First-principles data

Compound, Symmetry, Theory, E_f [eV/atom]
Ba2LaNbO6, P21/c, HSE06, -3.1
NdSn2Sb2, Fmmm, r²SCAN+rVV10, -0.5